First-principles data

crystal	symmetry	case	theory	remark	formation enthalpy [eV]
fluorite-type Al2Cu	Fm-3m	neutral V(Al), 24-atom cell, Al-rich	PET-MAD-S 1.6 (machine-learned potential)	-	2.17
trigonal ordered SnS1.5Te0.5	P3m1	neutral V(S) (site 1 of 3), 24-atom cell, from the pure elements	PET-OMAD-S (machine-learned potential)	doubtful: it includes the strain energy of another functional's geometry	1.61
LiAlBr4	Cmmm	neutral Li vacancy, 48-atom cell, from the pure elements	revPBE	doubtful: it includes the strain energy of another functional's geometry	3.34
trigonal ZrTiVN3	P3m1	neutral Vac(N) (next to 3 V and 3 Zr), 24-atom cell, from the pure elements	PBE	-	1.80
cubic Ba2TiSnO6	Fm-3m	neutral V(Ba), 30-atom cell, from the pure elements	r2SCAN	doubtful: it includes the strain energy of another functional's geometry	9.81
Pt3SSe5	P3m1	neutral Pt vacancy (site 2 of 3), 36-atom cell, from the pure elements	MACE-MPA-0 (machine-learned potential)	doubtful: it includes the strain energy of another functional's geometry	1.76
monoclinic ordered In0.8Al0.2P0.6Sb0.4	Cm	neutral V(P) (site 2 of 3), 30-atom cell, from the pure elements	PBEsol	-	2.36
trigonal ordered MoSe0.5Te1.5	P3m1	neutral V(Te) (site 3 of 3), 24-atom cell, from the pure elements	MACE-MPA-0 (machine-learned potential)	doubtful: it includes the strain energy of another functional's geometry	2.10
clausthalite (PbSe)	-	neutral V(Se), 32-atom cell, Se-rich	PBE	-	2.17
orthorhombic TaWC2	Pmm2	neutral V(Ta), 32-atom cell, from the pure elements	PBE	-	4.94
4H-Cu	P63/mmc	neutral O interstitial, 36-atom cell, from the pure elements	PBEsol	doubtful	0.11
orthorhombic tridymite (SiO2)	C2221	neutral Si vacancy, 36-atom cell, Si-rich	PBE	doubtful: it includes the strain energy of another functional's geometry	14.11
monoclinic NaHS	P21/m	neutral H(i), 36-atom cell, from the pure elements	r2SCAN	-	2.06
InAlPSb	P3m1	neutral Al-on-P antisite, 36-atom cell, from the pure elements	PBEsol	-	2.58
B20 CoSi	-	neutral Si(Co), 32-atom cell, Si-rich	MACE-MPA-0 (machine-learned potential)	-	2.06
monoclinic ordered GeS0.25Se0.5Te0.25	Pm	neutral S(Se) (site 1 of 2), 32-atom cell, from the pure elements	rSCAN	doubtful: it includes the strain energy of another functional's geometry	-0.07
rhombohedral ordered Ge0.1Si0.9	R3m	neutral Ge(Si) (site 3 of 9), 30-atom cell, Ge-rich	SevenNet-l3i5 (machine-learned potential)	-	0.02
2H-WS2	P63/mmc	neutral H(i), 24-atom cell, W-rich	r²SCAN+rVV10	doubtful: it includes the strain energy of another functional's geometry	1.82
WMo3S6Se2	P3m1	neutral Se vacancy (next to 3 W), 36-atom cell, from the pure elements	PBE+D3(BJ)	-	2.67
monoclinic GaAl5P2As4	Cm	neutral As(i), 36-atom cell, from the pure elements	MACE-MPA-0 (machine-learned potential)	-	2.95
Mg2AsI	P3m1	neutral Mg interstitial, 36-atom cell, from the pure elements	PBEsol	-	2.21
orthorhombic ScTaB4	Pmmm	neutral H(i), 24-atom cell, from the pure elements	PW91	doubtful: it includes the strain energy of another functional's geometry	1.52
trigonal HfSn2S5Se	P3m1	neutral S(Se), 36-atom cell, from the pure elements	r²SCAN+rVV10	-	-0.33
HfZrC2	Pmmn	neutral Hf vacancy, 32-atom cell, from the pure elements	LDA	-	9.76